Relaxed structures from a DFT study of these cases:
- a Si dangling bond (backed by three C) with N in place of the Si near the interface of SiO2 on the polar faces of 4H-SiC (model 2)
- a Si dangling bond (backed by three C) near the interface of SiO2 on the polar faces of 4H-SiC (model 2)

They can include metastable forms and reference structures, such as a clean host or a free molecule. Learned potentials proposed many of the starting structures, and made any amorphous part.

A periodic cell (C91H7NO62Si118, charge -1, net moment 1 μB), relaxed in r2SCAN:
279
Lattice="11.0972 0 0 -0.4268 11.089 0 -0.5752 0.4311 25.8088" pbc="T T T"
C 1.588 0.62 0.673
C 9.681 1.318 0.656
C 3.688 2.868 0.693
C 8.818 4.259 0.725
C 5.82 5.07 0.7
C 2.792 5.8 0.713
C 4.963 7.994 0.749
C 7.071 10.174 0.677
C 4.121 10.984 0.684
C 6.686 2.063 0.762
C 0.703 3.562 0.802
C -0.186 6.508 0.767
C 7.957 7.253 0.765
C 1.96 8.737 0.766
C 10.1 9.474 0.77
Si 3.266 1.135 1.335
Si 0.284 1.824 1.343
Si 8.395 2.542 1.343
Si 5.401 3.311 1.316
Si 7.548 5.524 1.34
Si 4.51 6.288 1.342
Si 3.682 9.227 1.305
Si 0.708 9.988 1.337
Si 8.809 10.696 1.295
Si 6.254 0.352 1.352
Si 2.404 4.073 1.377
Si 10.508 4.779 1.399
Si 1.526 7.023 1.378
Si 9.654 7.755 1.372
Si 6.663 8.459 1.367
C 6.249 0.349 3.236
C 3.266 1.111 3.227
C 0.273 1.827 3.234
C 8.391 2.561 3.234
C 5.4 3.324 3.216
C 7.53 5.521 3.235
C 4.529 6.27 3.235
C 3.685 9.245 3.213
C 0.7 9.985 3.231
C 8.792 10.703 3.205
C 2.407 4.059 3.257
C 10.512 4.789 3.273
C 1.546 7.015 3.258
C 9.661 7.75 3.257
C 6.672 8.481 3.251
Si 1.557 0.608 3.872
Si 9.663 1.332 3.862
Si 6.677 2.083 3.858
Si 3.695 2.832 3.873
Si 0.699 3.555 3.886
Si 8.804 4.287 3.879
Si 5.818 5.041 3.863
Si 2.828 5.783 3.884
Si -0.157 6.52 3.89
Si 7.954 7.25 3.874
Si 4.957 8 3.86
Si 1.977 8.751 3.863
Si 10.088 9.481 3.858
Si 7.099 10.208 3.864
Si 4.112 10.959 3.862
C 9.668 1.339 5.745
C 6.671 2.088 5.742
C 5.817 5.035 5.747
C 4.955 7.994 5.741
C 1.975 8.743 5.746
C 10.093 9.48 5.742
C 7.103 10.217 5.741
C 4.109 10.96 5.744
C 1.556 0.609 5.756
C 3.691 2.826 5.759
C 0.7 3.557 5.769
C 8.805 4.288 5.76
C 2.827 5.776 5.762
C -0.15 6.515 5.767
C 7.957 7.246 5.752
Si 10.944 0.111 6.396
Si 7.957 0.861 6.375
Si 4.97 1.593 6.397
Si 1.984 2.33 6.406
Si 10.09 3.061 6.405
Si 7.097 3.808 6.401
Si 4.112 4.552 6.404
Si 1.126 5.281 6.415
Si 9.243 6.01 6.389
Si 6.241 6.759 6.377
Si 3.243 7.503 6.384
Si 0.271 8.244 6.396
Si 8.387 8.981 6.37
Si 5.388 9.722 6.368
Si 2.405 10.464 6.395
C 8.387 8.979 8.245
C 5.388 9.717 8.243
C 7.96 0.874 8.252
C 4.971 1.594 8.289
C 1.985 2.331 8.294
C 10.093 3.06 8.3
C 7.097 3.811 8.298
C 4.111 4.556 8.296
C 1.128 5.276 8.312
C 9.256 6 8.266
C 6.243 6.757 8.258
C 3.228 7.498 8.261
C 0.269 8.239 8.289
C 2.404 10.463 8.283
C -0.58 11.198 8.287
Si 7.977 7.234 8.845
Si 7.105 10.235 8.835
Si 1.556 0.607 8.928
Si 9.663 1.338 8.93
Si 6.679 2.085 8.932
Si 3.691 2.829 8.936
Si 8.811 4.29 8.935
Si 5.815 5.045 8.935
Si 2.829 5.784 8.948
Si -0.149 6.511 8.938
Si 4.934 7.982 8.853
Si 1.972 8.742 8.927
Si 10.085 9.47 8.914
Si 4.119 10.947 8.909
Si 0.702 3.548 8.95
C 7.987 7.224 10.687
C 4.921 7.969 10.701
C 7.108 10.238 10.674
C 1.566 0.614 10.8
C 9.664 1.328 10.823
C 6.688 2.08 10.829
C 3.693 2.839 10.807
C 0.7 3.541 10.845
C 8.809 4.289 10.83
C 5.816 5.044 10.834
C -0.147 6.51 10.837
C 1.974 8.755 10.818
C 10.086 9.464 10.799
C 4.129 10.94 10.777
C 2.824 5.794 10.854
Si 6.669 8.478 11.122
Si 6.267 0.333 11.421
Si 7.53 5.551 11.431
Si 9.646 7.735 11.429
Si 3.706 9.223 11.424
Si 0.697 10.009 11.448
Si 8.781 10.679 11.412
Si 3.29 1.099 11.469
Si 0.285 1.795 11.49
Si 8.399 2.559 11.492
Si 5.4 3.303 11.484
Si 2.41 4.052 11.48
Si 10.52 4.772 11.474
Si 4.538 6.285 11.482
Si 1.554 7.053 11.496
C 6.662 8.46 12.845
C 6.333 0.294 13.327
C 3.436 1.131 13.251
C 7.529 5.586 13.33
C 3.755 9.231 13.326
C 8.751 10.625 13.307
C 0.31 1.619 13.442
C 8.425 2.557 13.431
C 5.441 3.31 13.396
C 2.42 4.065 13.374
C 10.531 4.739 13.367
C 1.541 7.139 13.414
C 9.621 7.723 13.361
C 0.647 10.167 13.363
C 4.549 6.299 13.465
Si 7.045 9.959 13.839
Si 4.165 10.987 13.844
Si 3.696 2.768 13.935
Si 7.782 7.418 13.859
Si 5.19 8.07 13.884
Si 10.066 9.451 13.892
N 1.116 0.46 13.989
Si 9.641 1.207 14.023
Si 6.708 2.014 13.986
Si 0.738 3.483 14.034
Si 8.798 4.341 13.982
Si 5.853 5.04 13.969
Si 2.795 5.826 14.039
Si -0.166 6.515 13.965
Si 2.022 8.951 14.025
C 6.685 8.493 15.162
O 9.957 9.399 15.526
O 4.283 10.892 15.486
O 6.757 1.899 15.625
O 3.642 2.754 15.575
O 8.621 4.5 15.627
O 6.018 5.053 15.61
O -0.064 6.368 15.604
O 9.659 0.884 15.662
O 0.725 3.821 15.673
O 2.498 5.76 15.684
O 2.197 9.278 15.665
H 6.706 8.51 16.246
Si 1.016 5.332 16.261
Si 7.32 4.816 16.55
Si 3.146 10.333 16.483
Si 9.594 10.612 16.502
Si 3.555 2.081 17.019
O 2.861 0.596 17.07
Si 6.565 2.118 17.209
O 7.534 6.082 17.519
O 8.34 10.189 17.474
O -0.246 10.804 17.496
O 5.036 1.906 17.644
O 7.029 3.616 17.573
O 3.965 9.611 17.688
O 0.836 5.469 17.862
O 2.775 3.131 17.99
O 7.474 1.204 18.152
O 5.787 7.768 18.427
Si 7.924 11.105 18.749
Si 4.474 8.617 18.826
O 0.75 1.847 18.86
Si 6.89 6.675 18.867
Si 0.166 0.389 18.95
O 3.294 7.557 19.069
Si 1.935 2.8 19.328
O 9.726 0.496 19.458
Si 0.546 5.415 19.452
O 8.089 7.47 19.582
O 6.306 5.54 19.903
O 10.109 5.783 19.861
O -0.515 8.377 19.92
O 7.076 10.401 19.924
O 1.099 4.006 19.989
O 0.661 10.673 20.02
O 4.761 9.355 20.25
O 3.757 5.247 20.307
O 1.405 6.463 20.333
Si 9.496 7.229 20.297
O 5.325 0.822 20.371
O 2.931 2.126 20.404
Si 2.987 6.663 20.36
Si 5.701 10.57 20.752
Si 5.214 4.86 20.897
Si 0.181 9.449 20.929
Si 4.356 1.874 21.107
O 5.226 3.251 21.08
O 3.483 7.404 21.705
O 1.383 8.87 21.823
O 9.178 7.446 21.881
O 10.124 9.903 21.981
O 6.021 10.615 22.348
O 5.37 5.442 22.411
O 3.986 1.218 22.552
Si 2.691 8.428 22.651
Si 9.342 8.767 22.812
O 3.538 9.729 23.088
O 7.995 9.387 23.41
Si 6.991 10.637 23.639
Si 3.096 11.192 23.619
O 8.143 0.993 23.771
Si 5.5 4.711 23.84
O 1.48 11.067 23.86
O 4.58 3.376 24.033
O 7.015 4.199 23.954
O 2.432 7.638 24.036
O -0.424 1.147 24.085
O 1.889 2.5 24.127
O 2.702 4.94 24.058
O 10.228 8.304 24.087
O 9.355 3.371 24.202
O 0.446 6.021 24.232
O 8.958 6.011 24.209
Si 1.09 1.162 24.625
Si 9.281 1.799 24.6
Si 3.071 3.471 24.656
Si 8.385 4.581 24.694
Si 1.99 6.229 24.688
Si 10.253 6.829 24.749
O 4.148 0.557 25.048
O 6.235 10.377 25.047
O 5.221 5.775 25.052
H 6.106 2.438 25.478
H 0.126 4.014 25.517
H 7.362 7.71 25.477
H 4.425 8.412 25.464
H 1.35 9.153 25.482
H 9.551 9.861 25.487

A periodic cell (C91H7NO62Si118, charge +1, net moment 1 μB), relaxed in HSE06:
279
Lattice="11.0972 0 0 -0.4268 11.089 0 -0.5752 0.4311 25.8088" pbc="T T T"
C 1.588 0.622 0.692
C 9.681 1.318 0.672
C 3.688 2.871 0.717
C 8.818 4.26 0.745
C 5.82 5.072 0.71
C 2.793 5.803 0.736
C 7.072 10.175 0.679
C 4.12 10.984 0.691
C 6.685 2.065 0.783
C 0.702 3.563 0.82
C -0.185 6.508 0.787
C 7.957 7.253 0.787
C 4.963 7.996 0.773
C 1.961 8.738 0.788
C 10.1 9.474 0.79
Si 3.268 1.136 1.345
Si 5.402 3.315 1.33
Si 3.682 9.23 1.321
Si 0.708 9.991 1.349
Si 8.806 10.696 1.304
Si 6.254 0.352 1.359
Si 0.283 1.825 1.352
Si 8.395 2.542 1.353
Si 2.403 4.075 1.389
Si 10.506 4.78 1.411
Si 7.547 5.524 1.354
Si 4.512 6.289 1.357
Si 1.526 7.024 1.392
Si 9.653 7.755 1.387
Si 6.664 8.463 1.379
C 6.249 0.35 3.249
C 3.267 1.112 3.24
C 0.273 1.829 3.247
C 8.39 2.563 3.248
C 5.4 3.327 3.232
C 3.685 9.248 3.23
C 0.698 9.987 3.246
C 8.79 10.704 3.217
C 2.406 4.061 3.272
C 10.511 4.791 3.288
C 7.528 5.524 3.252
C 4.529 6.272 3.253
C 1.546 7.017 3.275
C 9.659 7.751 3.274
C 6.672 8.485 3.267
Si 1.557 0.611 3.871
Si 9.662 1.333 3.861
Si 6.676 2.084 3.859
Si 3.695 2.834 3.872
Si 0.697 3.557 3.885
Si 8.802 4.288 3.881
Si 5.817 5.043 3.869
Si 2.828 5.784 3.886
Si -0.159 6.522 3.892
Si 7.953 7.252 3.878
Si 4.958 8.003 3.863
Si 1.976 8.752 3.863
Si 10.086 9.483 3.857
Si 7.098 10.211 3.869
Si 4.113 10.961 3.864
C 10.09 9.482 5.749
C 1.555 0.612 5.764
C 9.666 1.343 5.751
C 6.67 2.09 5.752
C 3.691 2.828 5.767
C 0.698 3.561 5.775
C 8.804 4.291 5.768
C 5.815 5.037 5.761
C 2.828 5.777 5.771
C -0.151 6.518 5.775
C 7.955 7.249 5.764
C 4.956 7.997 5.753
C 1.974 8.745 5.754
C 7.102 10.22 5.756
C 4.11 10.963 5.754
Si 10.939 0.113 6.38
Si 7.957 0.865 6.369
Si 4.97 1.596 6.39
Si 1.983 2.336 6.391
Si 10.088 3.064 6.395
Si 7.096 3.811 6.396
Si 4.111 4.553 6.4
Si 1.125 5.286 6.405
Si 9.242 6.013 6.383
Si 6.241 6.761 6.375
Si 3.243 7.505 6.375
Si 0.268 8.247 6.386
Si 8.386 8.983 6.367
Si 5.387 9.725 6.366
Si 2.406 10.465 6.38
C 7.961 0.879 8.258
C 4.972 1.597 8.297
C 1.983 2.337 8.29
C 10.092 3.066 8.3
C 7.096 3.816 8.302
C 4.108 4.555 8.307
C 1.127 5.284 8.311
C 9.256 6.003 8.268
C 6.243 6.758 8.265
C 3.23 7.5 8.26
C 0.267 8.243 8.29
C 8.386 8.983 8.255
C 5.385 9.723 8.256
C 2.405 10.464 8.278
C -0.588 11.2 8.281
Si 7.977 7.235 8.835
Si 4.934 7.982 8.839
Si 7.105 10.242 8.825
Si 1.547 0.609 8.868
Si 9.663 1.346 8.91
Si 6.683 2.092 8.919
Si 3.689 2.828 8.917
Si 0.7 3.56 8.921
Si 8.809 4.295 8.921
Si 5.815 5.046 8.927
Si 2.828 5.788 8.931
Si -0.152 6.516 8.922
Si 1.973 8.739 8.897
Si 10.084 9.473 8.897
Si 4.114 10.954 8.89
C 1.542 0.612 10.75
C 7.988 7.227 10.686
C 4.923 7.971 10.694
C 7.106 10.248 10.674
C 9.669 1.339 10.826
C 6.692 2.085 10.827
C 3.686 2.826 10.825
C 0.701 3.559 10.831
C 8.806 4.294 10.825
C 5.81 5.039 10.838
C 2.825 5.8 10.846
C -0.149 6.518 10.832
C 1.979 8.752 10.801
C 10.087 9.472 10.808
C 4.113 10.953 10.795
Si 6.672 8.481 11.104
Si 6.264 0.343 11.398
Si 3.232 1.089 11.367
Si 0.287 1.825 11.415
Si 7.527 5.553 11.422
Si 9.645 7.739 11.421
Si 3.708 9.208 11.402
Si 0.707 9.997 11.378
Si 8.778 10.691 11.403
Si 8.404 2.57 11.483
Si 5.401 3.298 11.467
Si 2.406 4.073 11.459
Si 10.509 4.787 11.456
Si 4.538 6.286 11.471
Si 1.549 7.051 11.476
C 6.668 8.468 12.83
C 6.242 0.313 13.305
C 2.998 1.019 13.31
C 7.517 5.58 13.323
C 3.757 9.193 13.307
C 0.774 10.241 13.335
C 8.736 10.652 13.306
C 0.459 1.654 13.41
C 8.459 2.546 13.429
C 5.38 3.235 13.388
C 2.415 4.102 13.356
C 10.52 4.758 13.352
C 1.534 7.148 13.399
C 9.644 7.765 13.357
C 4.547 6.297 13.456
N 1.557 0.607 13.567
Si 7.01 9.964 13.833
Si 4.094 10.921 13.844
Si 3.604 2.786 13.948
Si 7.785 7.434 13.851
Si 5.21 8.052 13.869
Si 10.084 9.514 13.884
Si 9.71 1.201 14.019
Si 6.714 1.996 13.989
Si 0.747 3.561 14.012
Si 8.789 4.346 13.985
Si 5.828 5.017 13.96
Si 2.797 5.852 14.038
Si -0.169 6.531 13.964
Si 2.057 8.904 14.014
C 6.674 8.502 15.145
O 10.031 9.448 15.508
O 4.217 10.893 15.461
O 9.791 0.899 15.642
O 6.779 1.858 15.611
O 3.542 2.67 15.559
O 0.722 3.845 15.642
O 8.601 4.503 15.618
O 5.999 5.01 15.587
O -0.062 6.382 15.592
O 2.195 9.254 15.641
O 2.49 5.77 15.669
H 6.686 8.516 16.228
Si 1.01 5.349 16.267
Si 7.297 4.806 16.548
Si 3.137 10.285 16.507
Si 9.635 10.624 16.528
Si 3.528 2.032 17.036
O 2.835 0.546 17.058
Si 6.564 2.093 17.198
O 8.35 10.221 17.44
O 7 3.595 17.547
O 7.491 6.069 17.505
O -0.222 10.794 17.529
O 5.028 1.855 17.579
O 3.989 9.568 17.659
O 0.828 5.46 17.855
O 2.773 3.086 17.996
O 7.477 1.198 18.137
O 5.806 7.766 18.441
Si 7.924 11.105 18.748
Si 4.493 8.604 18.844
O 0.766 1.825 18.893
Si 6.894 6.659 18.884
Si 0.171 0.375 18.995
O 3.312 7.554 19.074
Si 1.945 2.782 19.359
O 9.721 0.494 19.451
Si 0.554 5.41 19.459
O 8.116 7.441 19.558
O 6.316 5.532 19.919
O 10.122 5.766 19.87
O -0.509 8.355 19.945
O 7.069 10.399 19.905
O 1.114 4.003 19.98
O 0.647 10.65 20.058
O 4.763 9.38 20.238
O 3.777 5.259 20.321
O 1.421 6.46 20.314
Si 9.502 7.207 20.314
O 5.341 0.838 20.39
O 2.953 2.123 20.42
Si 2.999 6.667 20.372
Si 5.709 10.581 20.762
Si 5.223 4.865 20.927
Si 0.17 9.424 20.967
Si 4.372 1.879 21.142
O 5.231 3.258 21.104
O 3.481 7.422 21.707
O 9.156 7.426 21.887
O 1.368 8.851 21.859
O 10.099 9.877 21.994
O 6.037 10.613 22.349
O 5.373 5.448 22.435
O 3.996 1.22 22.577
Si 2.689 8.428 22.671
Si 9.318 8.742 22.827
O 3.528 9.737 23.094
O 7.973 9.361 23.423
Si 3.092 11.194 23.639
Si 6.996 10.627 23.652
O 8.158 0.974 23.786
Si 5.5 4.717 23.865
O 1.48 11.077 23.878
O 7.012 4.205 23.978
O -0.417 1.158 24.104
O 4.58 3.385 24.061
O 2.702 4.943 24.084
O 2.45 7.634 24.054
O 10.207 8.293 24.1
O 1.898 2.503 24.152
O 9.345 3.365 24.22
O 8.964 6.002 24.231
O 0.453 6.031 24.256
Si 1.093 1.17 24.641
Si 9.282 1.796 24.612
Si 3.072 3.478 24.678
Si 8.384 4.577 24.71
Si 1.994 6.234 24.707
Si 10.253 6.825 24.767
O 4.143 0.537 25.073
O 5.221 5.771 25.083
O 6.248 10.381 25.067
H 6.103 2.447 25.499
H 0.123 4.018 25.534
H 7.363 7.709 25.5
H 4.422 8.413 25.488
H 1.354 9.154 25.504
H 9.553 9.853 25.508

A periodic cell (C91H7NO62Si118), relaxed in HSE06:
279
Lattice="11.0972 0 0 -0.4268 11.089 0 -0.5752 0.4311 25.8088" pbc="T T T"
C 1.588 0.622 0.69
C 9.681 1.317 0.67
C 3.688 2.871 0.715
C 8.817 4.259 0.743
C 5.82 5.072 0.709
C 2.793 5.803 0.734
C 7.072 10.174 0.676
C 4.12 10.983 0.69
C 6.685 2.065 0.78
C 0.702 3.563 0.818
C -0.186 6.508 0.785
C 7.957 7.253 0.784
C 4.963 7.996 0.77
C 1.961 8.738 0.786
C 10.1 9.473 0.787
Si 3.268 1.136 1.347
Si 5.402 3.315 1.332
Si 3.682 9.23 1.323
Si 8.806 10.695 1.306
Si 6.254 0.351 1.36
Si 0.283 1.825 1.353
Si 8.395 2.541 1.355
Si 2.403 4.075 1.39
Si 10.506 4.779 1.412
Si 7.547 5.524 1.355
Si 4.512 6.289 1.358
Si 1.526 7.024 1.393
Si 9.653 7.755 1.388
Si 6.663 8.462 1.379
Si 0.708 9.99 1.351
C 6.249 0.35 3.247
C 3.267 1.112 3.238
C 0.273 1.829 3.245
C 8.39 2.563 3.246
C 5.4 3.327 3.229
C 7.529 5.523 3.249
C 3.685 9.247 3.228
C 0.699 9.986 3.244
C 8.79 10.704 3.215
C 2.407 4.061 3.27
C 10.511 4.79 3.286
C 4.529 6.272 3.25
C 1.546 7.017 3.272
C 9.66 7.751 3.271
C 6.672 8.485 3.264
Si 1.557 0.611 3.874
Si 9.662 1.333 3.864
Si 6.676 2.084 3.862
Si 3.695 2.834 3.876
Si 0.697 3.557 3.889
Si 8.803 4.288 3.884
Si 5.817 5.043 3.872
Si 2.828 5.784 3.889
Si -0.158 6.522 3.895
Si 7.953 7.252 3.88
Si 4.958 8.003 3.866
Si 1.976 8.752 3.867
Si 10.086 9.483 3.861
Si 7.098 10.21 3.871
Si 4.113 10.961 3.867
C 9.666 1.343 5.749
C 6.67 2.09 5.75
C 4.956 7.997 5.75
C 10.091 9.482 5.747
C 1.555 0.612 5.761
C 3.691 2.828 5.765
C 0.699 3.56 5.773
C 8.804 4.29 5.766
C 5.816 5.037 5.758
C 2.828 5.777 5.768
C -0.151 6.518 5.772
C 7.956 7.249 5.761
C 1.975 8.745 5.752
C 7.102 10.22 5.752
C 4.11 10.963 5.751
Si 10.941 0.113 6.387
Si 7.957 0.865 6.373
Si 4.97 1.595 6.395
Si 1.983 2.335 6.398
Si 10.089 3.064 6.4
Si 7.096 3.81 6.4
Si 4.112 4.553 6.404
Si 1.126 5.286 6.409
Si 9.243 6.013 6.387
Si 6.241 6.761 6.378
Si 3.244 7.505 6.378
Si 0.269 8.247 6.391
Si 8.386 8.984 6.371
Si 5.387 9.725 6.37
Si 2.406 10.465 6.387
C 7.962 0.879 8.254
C 4.972 1.597 8.293
C 1.983 2.336 8.289
C 10.093 3.066 8.297
C 7.097 3.815 8.299
C 4.109 4.555 8.302
C 1.128 5.284 8.307
C 9.256 6.003 8.266
C 6.243 6.758 8.263
C 3.231 7.5 8.257
C 0.268 8.244 8.287
C 8.386 8.983 8.251
C 5.386 9.723 8.252
C 2.404 10.465 8.277
C -0.587 11.201 8.279
Si 7.978 7.236 8.838
Si 4.934 7.984 8.843
Si 7.106 10.242 8.828
Si 1.547 0.609 8.889
Si 9.665 1.345 8.919
Si 6.682 2.091 8.923
Si 3.689 2.828 8.924
Si 0.702 3.559 8.931
Si 8.81 4.294 8.925
Si 5.814 5.045 8.929
Si 2.829 5.788 8.935
Si -0.15 6.517 8.926
Si 1.974 8.741 8.906
Si 10.085 9.474 8.905
Si 4.114 10.954 8.899
C 7.989 7.227 10.684
C 4.923 7.972 10.694
C 7.108 10.249 10.673
C 1.542 0.612 10.756
C 9.67 1.339 10.82
C 6.692 2.084 10.824
C 3.687 2.827 10.816
C 0.702 3.558 10.825
C 8.808 4.294 10.823
C 5.811 5.04 10.835
C 2.826 5.798 10.844
C -0.148 6.519 10.829
C 1.98 8.752 10.795
C 10.088 9.473 10.8
C 4.114 10.952 10.787
Si 6.672 8.483 11.104
Si 6.26 0.341 11.399
Si 3.228 1.088 11.399
Si 7.529 5.554 11.421
Si 9.648 7.745 11.422
Si 3.705 9.214 11.406
Si 0.71 10.001 11.414
Si 8.785 10.693 11.406
Si 0.292 1.821 11.455
Si 8.406 2.566 11.482
Si 5.397 3.296 11.466
Si 2.406 4.066 11.462
Si 10.515 4.784 11.456
Si 4.537 6.287 11.472
Si 1.552 7.054 11.476
C 6.668 8.472 12.828
C 6.245 0.312 13.305
C 3.021 1.022 13.298
C 10.521 4.757 13.35
C 7.516 5.582 13.32
C 3.752 9.202 13.311
C 0.771 10.223 13.329
C 8.75 10.654 13.307
C 0.454 1.661 13.402
C 8.458 2.548 13.425
C 5.384 3.239 13.385
C 2.415 4.09 13.358
C 1.538 7.139 13.395
C 9.645 7.766 13.354
C 4.547 6.298 13.452
N 1.562 0.602 13.72
Si 7.789 7.437 13.846
Si 7.02 9.971 13.828
Si 4.08 10.945 13.842
Si 3.605 2.757 13.943
Si 5.204 8.062 13.866
Si 10.114 9.515 13.883
Si 9.735 1.213 14.014
Si 6.716 1.997 13.98
Si 0.737 3.533 14.01
Si 8.792 4.346 13.974
Si 5.827 5.017 13.952
Si 2.795 5.841 14.029
Si -0.168 6.529 13.954
Si 2.035 8.913 14.012
C 6.677 8.504 15.139
O 10.015 9.441 15.512
O 4.218 10.894 15.466
O 9.775 0.902 15.646
O 6.776 1.864 15.607
O 3.553 2.68 15.564
O 0.719 3.846 15.645
O 8.604 4.506 15.611
O 5.999 5.014 15.584
O -0.062 6.385 15.587
O 2.493 5.77 15.666
O 2.2 9.239 15.651
H 6.692 8.52 16.223
Si 1.011 5.348 16.253
Si 7.299 4.806 16.536
Si 3.132 10.286 16.497
Si 9.631 10.628 16.515
Si 3.531 2.029 17.028
O 2.844 0.542 17.085
Si 6.562 2.099 17.189
O 8.349 10.223 17.444
O 7.007 3.598 17.543
O 7.493 6.066 17.504
O -0.231 10.795 17.53
O 5.03 1.867 17.588
O 3.99 9.572 17.66
O 0.831 5.467 17.848
O 2.775 3.082 17.999
O 7.471 1.204 18.139
O 5.803 7.761 18.445
Si 7.922 11.111 18.741
Si 4.491 8.608 18.836
O 0.755 1.83 18.903
Si 6.893 6.654 18.877
Si 0.163 0.378 18.988
O 3.31 7.557 19.074
Si 1.943 2.782 19.352
Si 0.558 5.412 19.445
O 9.716 0.499 19.457
O 8.111 7.436 19.562
O 6.317 5.528 19.918
O 10.125 5.765 19.866
O -0.513 8.355 19.944
O 7.069 10.405 19.904
O 1.119 4.008 19.976
O 0.64 10.654 20.057
O 4.763 9.377 20.237
O 3.775 5.261 20.323
O 1.418 6.462 20.312
Si 9.502 7.204 20.308
O 5.336 0.837 20.392
O 2.944 2.125 20.426
Si 2.996 6.668 20.367
Si 5.708 10.58 20.756
Si 5.222 4.864 20.922
Si 0.165 9.426 20.961
Si 4.365 1.879 21.138
O 5.227 3.257 21.105
O 3.476 7.421 21.707
O 9.158 7.42 21.885
O 1.363 8.855 21.857
O 10.095 9.875 21.994
O 6.036 10.613 22.347
O 5.373 5.447 22.433
O 3.994 1.22 22.577
Si 2.684 8.428 22.668
Si 9.316 8.737 22.823
O 3.523 9.736 23.093
O 7.97 9.356 23.419
Si 6.996 10.624 23.648
Si 3.091 11.194 23.638
O 8.161 0.97 23.782
Si 5.499 4.717 23.862
O 1.479 11.078 23.877
O 7.011 4.205 23.975
O -0.416 1.16 24.102
O 4.579 3.385 24.058
O 2.702 4.943 24.083
O 2.445 7.635 24.051
O 10.204 8.29 24.098
O 1.898 2.504 24.151
O 9.343 3.363 24.218
O 8.964 5.999 24.229
O 0.451 6.029 24.254
Si 1.093 1.171 24.642
Si 9.282 1.794 24.612
Si 3.072 3.478 24.679
Si 8.383 4.575 24.71
Si 1.992 6.234 24.707
Si 10.252 6.823 24.767
O 4.142 0.535 25.071
O 5.221 5.77 25.08
O 6.248 10.381 25.064
H 6.103 2.447 25.497
H 0.123 4.018 25.532
H 7.363 7.708 25.498
H 4.422 8.413 25.485
H 1.354 9.154 25.502
H 9.554 9.853 25.505
